Q: What does DFT-PBEsol give for a neutral Al vacancy (V_Al) (12-fold site) in intermetallic YPdAl5 [No. 123] (relative to the pure elements, supercell of 28 atoms)?
A: The energy of formation is 1.59 eV.

Q: What does DFT-HSE06 give for the intermetallic MnAu2Ag6(001) surface [No. 12] (slab thickness = 12.1 Å)?
A: The magnetization M is 0.53 μ_B/atom.

Q: What does r2SCAN+D3(BJ) give for the (100) surface of MgSO4 [I-4] (5.2 Å film) (remark: doubtful: it includes the strain energy of another functional's geometry)?
A: The surface energy is 0.38 J/m^2.

Task: estimate the DFT-HSE06 result for the (110) surface of ZrCo2Al [Fm-3m] (4.2 Å film).
Answer: magnetization M 0.41 μ_B/atom

Task: estimate the PET-MAD-S 1.6 (machine-learned potential) result for RbK2Cl3 (rubidium potassium chloride) [No. 71].
Answer: formation energy from the elements -2.25 eV/atom

Q: What does DFT-HSE06 give for Nb4NiP (niobium nickel phosphide) [No. 124]?
A: The near-Fermi-level density of states (DOS, window half-width ≈ 0.4 eV) is 0.604 states/eV per atom.

Q: What does DFT (LDA) give for the (001) surface of RuPd2NiGe2 [P42/nmc] (12.7 Å film)?
A: The work function is 4.98 eV.

Q: What does DFT-r2SCAN give for Te on the P site (Te_P) in BaPt2P (barium platinum phosphide) [No. 141] (site fraction 1/8)?
A: The ΔE_sub is 0.56 eV.

Task: estimate the DFT-HSE06 result for the YB2C2(101) surface [No. 140] (slab thickness = 8.5 Å).
Answer: theoretical band gap 0.00 eV
In the lab, bulk YB2C2 (phase not stated) shows a band gap of 0 eV (a metal, no gap).

Task: estimate the r2SCAN+D3(BJ) result for ordered Si0.75Ge0.25S [No. 5] (remark: doubtful).
Answer: effective mass of electrons 0.26 m_0

Q: What does mTASK give for the Tl2S2Te(110) surface [No. 36] (slab thickness = 11.9 Å)?
A: The theoretical band gap is 2.19 eV.

Q: What does HISS give for the intermetallic CaNi2Ga(10-10) surface [No. 194] (slab thickness = 7.1 Å)?
A: The work function is 3.29 eV.

Task: estimate the DFT-PBEsol result for a neutral S-on-Te antisite defect (S_Te) in Zn5MgS5Te [No. 156] (relative to the pure elements, supercell of 48 atoms).
Answer: energy of formation -1.33 eV

Q: What does HSEsol+SOC give for the CdGeO3 perovskite(100) surface [No. 62] (slab thickness = 10.6 Å)?
A: The theoretical lowest direct bandgap is 2.680 eV.

Task: estimate the BLYP result for a neutral S-on-Se antisite defect (S_Se) (site 3 of 3) in ordered ZnS0.5Se0.5 [No. 6] (relative to the pure elements, supercell of 24 atoms) (remark: doubtful: it includes the strain energy of another functional's geometry).
Answer: energy of formation -0.40 eV

Q: What does SCAN+rVV10 give for a neutral Sn vacancy (V_Sn) (site 2 of 2) in ordered Sn0.25Si0.75 [No. 1] (32-atom cell, Sn-rich growth conditions) (remark: doubtful: it includes the strain energy of another functional's geometry)?
A: The energy of formation is 3.65 eV.